Computed values

r2SCAN predicts that monoclinic C₃P₃Sc₂Ta₄ in C2/c has a Sc 3d contribution to N(EF) in states per eV per Sc atom of 0.29, a Ta 5d contribution to N(EF) in states per eV per Ta atom of 0.43, a C 2p contribution to N(EF) in states per eV per C atom of 0.076 and a P 3p contribution to N(EF) in states per eV per P atom of 0.13. r2SCAN gives Co2AgZn3 in Cmmm an average Co Bader charge of -0.02 e, an average Ag Bader charge of -0.37 e and an average Zn Bader charge of 0.14 e. r2SCAN+U gives K2RhNp3O12 in P1 a Np 5f orbital occupancy per atom of 3.6, an occupied Np 5f band center relative to the valence band maximum of -2.05 eV, an O 2p orbital occupancy per atom of 4.5 and an occupied O 2p band center relative to the valence band maximum of -2.96 eV. r2SCAN predicts that orthorhombic Cu₂La₃Zn₉ in Immm has a La 5d orbital occupancy per atom of 3.1, an occupied La 5d band center relative to the Fermi level of -2.16 eV, a La 4f orbital occupancy per atom of 0.2, an occupied La 4f band center relative to the Fermi level of -1.45 eV, a Cu 3d orbital occupancy per atom of 9.8 and an occupied Cu 3d band center relative to the Fermi level of -2.96 eV. r2SCAN predicts that hexagonal Ca₄Cu₃P₅Zn₂ in P6₃/mmc has a C11 of 187 GPa, a C12 of 45.9 GPa, a C13 of 35.5 GPa, a C33 of 118 GPa and a C44 of 43.4 GPa. r2SCAN gives monoclinic Ca₃NiSn₃ in C2/m a density of states at the Fermi energy including spin-orbit interaction of 0.36 per eV per atom. r2SCAN predicts that tetragonal GeSc₄Te₃ in I4/mmm has a Vzz at the Ge nucleus of -6.80 ×10²¹ V/m², a η of the EFG at Ge of 0.00, an absolute value of the nuclear quadrupole coupling constant of germanium of 32.2 MHz and a position of the highest-frequency peak in the germanium NQR spectrum of 5.37 MHz. HSE06 predicts that TlNbTeO6 in Ima2 has a theoretical bandgap of 4.14 eV.